DFT results

| compound | space group | system | theory | remark | result |
|---|---|---|---|---|---|
| trigonal Pd₂CuAl₃ | P3̄m1, #164 | neutral O interstitial (Oᵢ), 36-atom cell | r²SCAN | - | electronic DOS in a window of about ±0.4 eV centered on the Fermi energy 0.228 states/eV per atom |
| tetragonal Y₂Pt₂Bi | P4/mbm, #127 | neutral Y-on-Pt antisite defect (Y_Pt), 30-atom cell | r2SCAN+SOC | doubtful | electronic DOS in a window of about ±0.4 eV centered on the Fermi energy 0.449 states/eV per atom |
| Ca12SnSi3O4 | Im-3m | - | HSE | - | calculated band gap 0.47 eV |
| Fe5Si3 | P63/mcm | Ga substituting for Fe (15-fold site), 1 in 20 | SCAN+rVV10 | doubtful: it includes the strain energy of another functional's geometry | substitutional energy 0.96 eV |
| tetragonal Ta₂Cr(001) surface | I4/mmm, #139 | 19.3 Å film | PBEsol+DMFT | - | largest persistent d-electron local moment in the paramagnet 0.292 Bohr magnetons; max. instantaneous d moment 1.858 Bohr magnetons; effective mass enhancement 1.132 |
| trigonal Hf₃Ti₂W₃C₄ | P3m1, #156 | neutral W-on-Hf antisite defect (W_Hf) (site 2 of 3), 48-atom cell | r²SCAN | doubtful: the cells may differ in a second way, such as a distortion that only some of them made, so their differences needn't come from the stated change | electronic DOS in a window of about ±0.4 eV centered on the Fermi energy 0.634 states/eV per atom |
| Hf3Zr4TiN8 | P3m1 | - | optB86b-vdW | doubtful: it includes the strain energy of another functional's geometry | formation energy -1.92 eV/atom |
| tetragonal CaZn₄Al₂(101) surface | I4/mmm, #139 | 8.2 Å film | r²SCAN | - | E_vac − E_F 4.45 eV |
| Cu4Zn2Sn2TeS5Se2 | P1 | close pair | HISS | - | calculated largest energy gap near the Fermi level 1.454 eV; calculated energy of the lowest unoccupied state relative to the highest occupied state 1.454 eV |
| cubic Y₂MnS₄ | Fd3̄m, #227 | - | TASK | - | total magnetic moment per atom 0.71 μB per atom |
| Ba3RaTe4 | Pm-3m | - | mTASK | - | direction-averaged hole mass m_h (harmonic mean) 0.526 m0 |
| Ba₄Mg₅Y | - | slab cut parallel to the (110) plane, about 12 Å thick (on the ordered crystal's own axes), with La for the outermost Ba | vdW-DF2 | - | electronic DOS in a window of about ±0.2 eV centered on the Fermi energy 1.168 states/eV per atom |